Relaxed structures from a DFT study of Si on P's site at the P core of the 90° Shockley partial in GaP (F-43m)

They can include metastable forms and reference structures, such as a clean host or a free molecule. Learned potentials proposed many of the starting structures, and made any amorphous part.

The defect in the dipole's cell (Ga288P287Si, net moment 1 μB), relaxed in r2SCAN:
576
Lattice="18.8726 -18.9398 0.0166 21.1277 18.9398 -0.0294 0 0 15.4207" pbc="T T T"
Ga 21.844 -15.375 0.01
Ga 17.3 -12.224 0.01
P 10.559 -9.858 0.02
P 17.276 -9.857 0.007
Ga 19.506 -9.071 0.006
P 19.545 -6.706 0.006
P 26.157 -6.722 0.003
Ga 28.373 -5.96 0.023
Ga 8.266 -5.883 0.015
Ga 15.1 -5.903 0.001
Ga 21.774 -5.914 0.003
P 28.45 -3.609 0.019
P 8.178 -3.518 0.013
P 15.225 -3.541 -0.002
P 21.897 -3.549 0.001
Ga 3.657 -2.757 0.011
Ga 17.496 -2.758 0.002
Ga 24.131 -2.754 -0.005
P 17.826 -0.407 0.002
Ga 1.057 0.401 0.007
P 34.069 2.704 0
P 20.336 2.76 -0.003
P 13.807 2.889 -0.006
Ga 16.006 3.609 -0.001
Ga 22.581 3.561 -0.006
Ga 36.29 3.556 -0.015
P 16.073 5.949 0.006
P 22.685 5.922 -0.002
P 29.429 5.872 0.03
Ga 18.28 6.723 -0.001
Ga 24.927 6.702 0.002
Ga 31.677 6.685 0
P 11.67 9.053 -0.009
P 18.296 9.075 0.003
P 24.957 9.071 -0.002
Ga 13.879 9.819 0.028
Ga 20.506 9.869 -0.006
Ga 27.193 9.865 0.009
P 20.465 12.229 -0.01
P 27.165 12.236 -0.007
Ga 16.044 12.955 -0.008
Ga 22.679 13.02 -0.014
P 22.569 15.381 -0.024
Ga 18.118 16.152 -0.025
P 3.313 -0.4 0.056
Ga 7.587 0.407 0.056
Ga 29.428 3.479 0.078
P 13.85 12.16 0.069
Ga 30.663 -2.848 0.203
Ga 13.398 0.591 0.219
Si 31.267 -0.59 0.763
Ga 11.147 0.594 1.313
P 33.387 -0.593 1.675
P 11.769 -3.431 1.794
P 10.552 2.837 1.829
P 16.32 -16.173 1.931
Ga 18.535 -15.372 1.935
P 18.427 -13.013 1.934
P 25.042 -12.979 1.915
Ga 13.908 -12.257 1.938
Ga 20.643 -12.223 1.933
P 13.909 -9.867 1.933
P 20.612 -9.863 1.931
P 27.219 -9.858 1.917
Ga 16.153 -9.071 1.937
Ga 22.826 -9.068 1.931
Ga 29.441 -9.133 1.931
P 29.434 -6.804 1.937
P 16.195 -6.697 1.941
P 22.857 -6.711 1.93
P 9.45 -6.633 1.938
Ga 18.443 -5.916 1.935
Ga 25.074 -5.935 1.926
Ga 11.709 -5.822 1.876
P 25.169 -3.575 1.923
P 4.825 -3.53 1.946
P 18.57 -3.55 1.939
Ga 33.753 -2.909 1.94
Ga 27.386 -2.813 1.928
Ga 14.118 -2.706 1.906
Ga 20.82 -2.75 1.925
P 27.688 -0.454 1.89
P 21.141 -0.396 1.907
Ga 16.824 0.405 1.948
Ga 23.41 0.404 1.857
Ga 37.756 0.406 1.889
P 4.072 2.765 1.92
P 17.041 2.763 1.927
P 23.699 2.758 1.911
Ga 32.816 3.42 1.931
Ga 25.985 3.519 1.918
Ga 6.239 3.616 1.89
Ga 19.259 3.559 1.926
Ga 12.717 3.677 1.903
P 32.792 5.833 1.918
P 19.361 5.918 1.927
P 26.056 5.896 1.924
P 12.764 6.001 1.927
Ga 8.367 6.747 1.876
Ga 14.982 6.72 1.934
Ga 21.583 6.716 1.926
P 21.614 9.08 1.924
P 28.334 9.069 1.937
Ga 17.189 9.849 1.931
Ga 23.84 9.872 1.924
P 17.148 12.2 1.929
P 23.812 12.239 1.918
Ga 19.344 13.005 1.918
Ga 26.04 13.043 1.922
P 19.234 15.363 1.904
Ga 21.425 16.168 1.901
P 21.118 18.531 1.9
Ga 9.44 -9.031 1.951
Ga 31.631 -6.045 2.046
Ga 7.056 -2.693 1.977
P 14.615 -0.385 1.979
Ga 4.443 0.412 1.975
Ga 28.312 6.676 1.963
P 14.986 9.06 1.95
P 6.734 -0.335 2.096
P 30.473 2.666 2.067
P 31.587 -3.721 2.159
Ga 29.87 0.337 2.394
P 11.317 -0.354 3.543
Ga 34.319 0.372 3.691
Ga 26.117 -9.107 3.848
P 12.814 -6.634 3.835
P 28.327 -3.762 3.849
Ga 24.118 -2.768 3.846
Ga 10.745 -2.654 3.773
P 24.375 -0.409 3.829
P 36.619 -0.412 3.772
Ga 1.075 0.405 3.839
Ga 26.583 0.383 3.758
P 34.051 2.729 3.832
P 13.746 2.772 3.817
P 20.347 2.761 3.85
P 7.287 2.889 3.837
Ga 36.292 3.548 3.822
Ga 22.593 3.557 3.842
Ga 9.481 3.669 3.775
P 22.696 5.924 3.848
P 9.468 6.002 3.798
Ga 24.939 6.712 3.848
P 24.976 9.089 3.847
P 20.458 12.217 3.845
P 27.218 12.291 3.845
Ga 22.67 13.011 3.842
P 22.554 15.371 3.831
Ga 18.125 16.17 3.827
P 19.648 -16.174 3.862
Ga 21.85 -15.373 3.865
P 15.067 -13.025 3.86
P 21.745 -13.018 3.861
Ga 17.299 -12.231 3.86
Ga 23.947 -12.224 3.855
P 10.559 -9.866 3.872
P 17.277 -9.865 3.86
P 23.909 -9.874 3.857
Ga 19.507 -9.077 3.859
Ga 12.792 -9.03 3.853
P 26.118 -6.769 3.855
P 19.547 -6.714 3.858
Ga 28.339 -6.08 3.86
Ga 15.081 -5.877 3.865
Ga 21.772 -5.917 3.855
Ga 8.336 -5.781 3.871
P 21.891 -3.557 3.852
P 34.846 -3.627 3.879
P 15.177 -3.505 3.874
P 8.356 -3.365 3.873
Ga 3.634 -2.766 3.862
Ga 17.47 -2.742 3.864
P 3.308 -0.406 3.861
P 17.817 -0.393 3.907
Ga 13.531 0.401 3.895
Ga 20.079 0.404 3.861
P 27.072 2.716 3.875
Ga 15.956 3.551 3.851
P 16.047 5.909 3.86
P 29.422 5.87 3.921
Ga 18.26 6.698 3.854
Ga 31.678 6.674 3.852
Ga 11.674 6.752 3.852
P 11.667 9.082 3.858
P 18.286 9.054 3.855
Ga 13.889 9.805 3.888
Ga 20.496 9.857 3.851
Ga 27.217 9.9 3.857
P 13.873 12.135 3.928
Ga 16.051 12.961 3.868
Ga 29.401 3.478 3.978
Ga 30.447 -2.913 4.084
Ga 7.717 0.586 4.081
P 29.85 -0.608 4.66
Ga 9.965 0.59 5.183
P 27.779 -0.605 5.53
P 33.425 -0.462 5.679
Ga 37.741 0.401 5.7
P 10.524 2.833 5.685
Ga 12.727 3.589 5.749
Ga 8.373 6.741 5.741
P 21.131 18.54 5.735
P 16.303 -16.177 5.782
Ga 18.525 -15.379 5.788
P 18.419 -13.018 5.79
P 25.042 -12.977 5.795
Ga 13.944 -12.218 5.787
Ga 20.638 -12.23 5.79
P 20.606 -9.869 5.789
P 27.222 -9.857 5.777
P 13.925 -9.843 5.778
Ga 16.166 -9.062 5.785
Ga 22.819 -9.077 5.782
Ga 29.438 -9.112 5.802
Ga 9.44 -9.035 5.799
P 29.432 -6.777 5.809
P 16.206 -6.696 5.781
P 22.845 -6.722 5.785
P 9.45 -6.637 5.797
Ga 25.062 -5.962 5.783
Ga 18.451 -5.915 5.784
Ga 11.706 -5.825 5.781
P 4.804 -3.554 5.782
P 18.577 -3.554 5.781
P 25.13 -3.61 5.784
P 11.759 -3.429 5.779
Ga 27.341 -2.914 5.763
Ga 20.825 -2.754 5.781
Ga 33.732 -2.828 5.784
Ga 7.024 -2.71 5.782
Ga 14.082 -2.685 5.824
P 21.139 -0.401 5.788
Ga 4.306 0.41 5.811
Ga 16.687 0.407 5.832
Ga 23.372 0.417 5.772
P 4.068 2.772 5.779
P 17.024 2.757 5.782
P 23.678 2.768 5.78
Ga 19.254 3.548 5.776
Ga 32.923 3.535 5.796
Ga 6.244 3.618 5.788
Ga 25.947 3.551 5.774
P 12.754 5.938 5.766
P 19.358 5.912 5.78
P 26.043 5.918 5.785
P 32.842 5.907 5.778
Ga 14.966 6.697 5.79
Ga 21.582 6.707 5.775
Ga 28.296 6.704 5.82
P 14.982 9.042 5.811
P 21.612 9.071 5.776
P 28.327 9.087 5.793
Ga 17.189 9.83 5.784
Ga 23.839 9.86 5.775
P 17.158 12.179 5.783
P 23.805 12.226 5.768
Ga 19.348 13.007 5.772
Ga 26.03 13.025 5.767
P 19.238 15.369 5.758
Ga 21.431 16.175 5.759
Ga 31.639 -6.037 5.862
P 31.602 -3.697 5.941
P 6.506 -0.387 5.855
P 14.387 -0.331 5.941
P 30.686 2.703 5.919
Ga 31.28 0.401 6.225
P 9.793 -0.379 7.395
Ga 10.407 -2.679 7.621
P 24.533 -0.406 7.636
Ga 26.842 0.385 7.586
Ga 34.533 0.367 7.565
Ga 9.492 3.638 7.629
P 19.644 -16.175 7.717
Ga 21.846 -15.373 7.721
P 15.071 -13.014 7.719
P 21.75 -13.012 7.717
Ga 17.302 -12.222 7.72
Ga 23.945 -12.187 7.711
P 10.558 -9.86 7.73
P 17.276 -9.856 7.718
P 23.923 -9.838 7.711
Ga 12.8 -9.054 7.71
Ga 19.506 -9.07 7.716
Ga 26.139 -9.067 7.704
P 12.84 -6.674 7.689
P 19.544 -6.706 7.717
P 26.161 -6.715 7.713
Ga 28.38 -5.958 7.732
Ga 8.266 -5.882 7.725
Ga 15.1 -5.904 7.712
Ga 21.773 -5.914 7.714
P 28.441 -3.592 7.727
P 34.833 -3.645 7.7
P 8.179 -3.518 7.723
P 15.224 -3.541 7.709
P 21.894 -3.549 7.712
Ga 3.659 -2.756 7.721
Ga 17.495 -2.758 7.713
Ga 24.126 -2.754 7.706
P 17.824 -0.408 7.715
P 36.745 -0.421 7.656
Ga 1.063 0.403 7.719
Ga 20.059 0.406 7.7
P 27.109 2.734 7.676
P 34.08 2.712 7.711
P 7.333 2.783 7.695
P 20.334 2.76 7.708
P 13.807 2.888 7.705
Ga 16.007 3.607 7.71
Ga 22.577 3.563 7.705
Ga 36.304 3.561 7.696
P 16.074 5.947 7.716
P 22.683 5.924 7.709
P 29.429 5.865 7.741
P 9.464 5.975 7.662
Ga 11.675 6.719 7.691
Ga 18.281 6.721 7.71
Ga 24.924 6.705 7.713
Ga 31.677 6.683 7.708
P 11.67 9.054 7.701
P 18.299 9.073 7.714
P 24.956 9.072 7.709
Ga 13.88 9.818 7.737
Ga 20.508 9.867 7.705
Ga 27.191 9.869 7.719
P 20.468 12.227 7.701
P 27.165 12.238 7.703
Ga 16.05 12.948 7.703
Ga 22.681 13.019 7.697
P 22.572 15.381 7.687
Ga 18.124 16.15 7.687
P 3.317 -0.399 7.768
Ga 7.588 0.408 7.765
Ga 29.419 3.471 7.792
P 13.852 12.162 7.777
Ga 30.665 -2.89 7.931
Ga 13.398 0.591 7.929
P 31.266 -0.596 8.461
Ga 11.147 0.594 9.023
P 33.333 -0.599 9.352
P 11.769 -3.431 9.505
P 10.552 2.837 9.539
P 16.325 -16.171 9.642
Ga 18.54 -15.369 9.646
P 18.428 -13.011 9.645
P 25.042 -12.978 9.625
Ga 13.911 -12.256 9.649
Ga 20.644 -12.222 9.643
P 13.909 -9.867 9.643
P 20.614 -9.862 9.641
P 27.22 -9.856 9.628
Ga 16.153 -9.071 9.648
Ga 22.828 -9.067 9.641
Ga 29.442 -9.134 9.641
P 29.433 -6.802 9.647
P 22.858 -6.71 9.64
P 9.45 -6.633 9.648
Ga 18.443 -5.916 9.646
Ga 25.076 -5.935 9.638
Ga 11.709 -5.822 9.586
P 25.169 -3.573 9.633
Ga 33.752 -2.922 9.643
Ga 14.117 -2.706 9.617
Ga 20.82 -2.749 9.638
P 27.703 -0.46 9.577
P 21.139 -0.395 9.62
Ga 23.407 0.406 9.572
Ga 37.76 0.41 9.598
P 4.073 2.766 9.631
P 17.04 2.763 9.639
P 23.697 2.76 9.622
Ga 32.835 3.427 9.641
Ga 25.981 3.522 9.63
Ga 6.24 3.617 9.6
Ga 19.259 3.559 9.638
Ga 12.717 3.677 9.614
P 32.792 5.835 9.628
P 19.361 5.918 9.638
P 26.054 5.898 9.634
P 12.765 6 9.637
Ga 8.368 6.748 9.586
Ga 14.983 6.718 9.643
Ga 21.582 6.717 9.637
P 21.614 9.08 9.635
P 28.333 9.072 9.644
Ga 17.19 9.847 9.642
Ga 23.84 9.872 9.635
P 17.151 12.199 9.641
P 23.813 12.239 9.629
Ga 19.347 13.003 9.629
Ga 26.04 13.043 9.633
P 19.236 15.362 9.615
Ga 21.428 16.168 9.612
P 21.12 18.531 9.609
Ga 9.44 -9.031 9.66
P 16.195 -6.697 9.651
Ga 31.631 -6.051 9.75
P 4.826 -3.53 9.657
P 18.57 -3.55 9.65
Ga 27.385 -2.82 9.65
Ga 7.057 -2.693 9.688
P 14.614 -0.385 9.691
Ga 4.447 0.413 9.685
Ga 16.823 0.405 9.66
Ga 28.309 6.68 9.669
P 14.988 9.057 9.657
P 6.737 -0.335 9.807
P 30.487 2.656 9.771
P 31.587 -3.714 9.882
Ga 29.86 0.359 10.096
P 11.316 -0.354 11.254
Ga 34.305 0.376 11.438
P 12.814 -6.634 11.545
Ga 10.745 -2.655 11.484
P 24.394 -0.408 11.533
P 36.609 -0.415 11.465
Ga 1.079 0.406 11.547
Ga 26.608 0.381 11.464
P 34.051 2.732 11.545
P 13.745 2.772 11.528
P 7.287 2.889 11.548
Ga 36.295 3.548 11.533
Ga 9.481 3.669 11.485
P 9.468 6.002 11.508
P 22.555 15.371 11.542
Ga 18.123 16.169 11.535
P 19.65 -16.174 11.573
Ga 21.852 -15.372 11.576
P 15.068 -13.025 11.571
P 21.745 -13.017 11.571
Ga 17.3 -12.23 11.571
Ga 23.948 -12.224 11.566
P 10.559 -9.865 11.582
P 17.278 -9.864 11.57
P 23.91 -9.873 11.567
Ga 19.508 -9.076 11.569
Ga 26.118 -9.106 11.56
Ga 12.793 -9.029 11.564
P 26.12 -6.768 11.566
P 19.548 -6.713 11.568
Ga 28.342 -6.081 11.576
Ga 15.081 -5.877 11.576
Ga 21.774 -5.916 11.566
Ga 8.336 -5.781 11.582
P 28.335 -3.762 11.564
P 21.894 -3.555 11.562
P 34.839 -3.619 11.59
P 15.177 -3.504 11.585
P 8.356 -3.365 11.583
Ga 3.635 -2.767 11.573
Ga 24.123 -2.766 11.559
Ga 17.47 -2.742 11.575
P 3.311 -0.406 11.57
P 17.817 -0.392 11.619
Ga 13.53 0.401 11.606
Ga 20.079 0.405 11.574
P 27.077 2.717 11.58
P 20.347 2.761 11.561
Ga 15.956 3.552 11.562
Ga 22.592 3.558 11.554
P 16.047 5.909 11.571
P 22.696 5.924 11.559
P 29.422 5.873 11.619
Ga 18.26 6.698 11.565
Ga 24.939 6.712 11.56
Ga 31.678 6.676 11.565
Ga 11.674 6.751 11.561
P 11.666 9.082 11.568
P 18.286 9.054 11.566
P 24.977 9.089 11.558
Ga 13.89 9.802 11.592
Ga 20.496 9.856 11.562
Ga 27.217 9.9 11.567
P 13.873 12.132 11.63
P 20.458 12.217 11.557
P 27.219 12.29 11.555
Ga 16.049 12.965 11.575
Ga 22.67 13.01 11.553
Ga 29.405 3.486 11.687
Ga 30.454 -2.912 11.822
Ga 7.717 0.587 11.792
P 29.897 -0.597 12.357
Ga 9.965 0.59 12.894
P 27.815 -0.607 13.226
P 33.403 -0.462 13.394
Ga 37.739 0.4 13.404
P 10.524 2.833 13.396
P 21.13 18.54 13.437
P 16.301 -16.178 13.493
Ga 18.523 -15.38 13.498
P 18.419 -13.019 13.501
P 25.041 -12.979 13.505
Ga 13.945 -12.215 13.499
Ga 20.637 -12.23 13.5
P 20.606 -9.869 13.499
P 27.22 -9.86 13.488
P 13.926 -9.84 13.489
Ga 16.167 -9.061 13.496
Ga 22.82 -9.076 13.493
Ga 29.435 -9.115 13.513
Ga 9.44 -9.035 13.51
P 29.43 -6.784 13.522
P 16.207 -6.695 13.492
P 22.847 -6.721 13.495
P 9.45 -6.637 13.508
Ga 25.064 -5.959 13.496
Ga 18.452 -5.914 13.495
Ga 11.706 -5.824 13.492
P 4.804 -3.555 13.493
P 18.579 -3.553 13.491
P 25.139 -3.607 13.494
P 11.758 -3.429 13.49
Ga 27.355 -2.917 13.485
Ga 20.828 -2.753 13.492
Ga 33.716 -2.822 13.498
Ga 7.024 -2.711 13.493
Ga 14.081 -2.685 13.535
P 21.148 -0.4 13.496
Ga 4.305 0.409 13.521
Ga 16.686 0.407 13.543
Ga 23.385 0.415 13.479
P 4.067 2.771 13.49
P 17.023 2.758 13.493
P 23.682 2.767 13.489
Ga 19.254 3.549 13.487
Ga 25.951 3.547 13.485
Ga 32.913 3.539 13.51
Ga 6.244 3.617 13.498
Ga 12.727 3.589 13.46
P 12.753 5.939 13.476
P 19.357 5.912 13.491
P 26.045 5.916 13.494
P 32.843 5.911 13.489
Ga 8.371 6.739 13.451
Ga 14.965 6.7 13.5
Ga 21.582 6.707 13.487
Ga 28.298 6.702 13.528
P 14.98 9.044 13.52
P 21.612 9.071 13.488
P 28.329 9.085 13.501
Ga 17.186 9.833 13.494
Ga 23.839 9.86 13.486
P 17.154 12.183 13.493
P 23.805 12.226 13.479
Ga 19.345 13.008 13.482
Ga 26.031 13.024 13.478
P 19.235 15.37 13.467
Ga 21.428 16.175 13.467
Ga 31.639 -6.05 13.567
P 6.506 -0.388 13.566
P 30.673 2.73 13.605
P 31.602 -3.727 13.657
P 14.386 -0.33 13.652
Ga 31.252 0.436 13.998
P 9.792 -0.379 15.106
Ga 10.407 -2.679 15.332
P 24.547 -0.407 15.343
Ga 26.865 0.384 15.302
Ga 34.537 0.352 15.282
Ga 9.492 3.638 15.339
P 19.642 -16.176 15.428
P 15.069 -13.016 15.43
P 21.748 -13.014 15.427
Ga 23.943 -12.189 15.421
P 23.92 -9.842 15.422
Ga 12.801 -9.053 15.421
Ga 26.135 -9.072 15.415
P 12.841 -6.673 15.4
P 34.827 -3.641 15.411
P 36.755 -0.421 15.357
Ga 20.063 0.405 15.407
P 27.116 2.735 15.385
P 7.333 2.782 15.405
P 9.463 5.974 15.373
Ga 11.675 6.719 15.402
